Computed values

SCAN+rVV10 predicts that ScAl3C3 [P63/mmc] (remark: doubtful: the gap is so narrow that the bands may be inverted) has a conduction-band effective mass of 0.37 m_0.
SCAN gives BeCd2SSe2 [Cm] an orientationally averaged effective hole mass (harmonic average) of 0.353 m_0.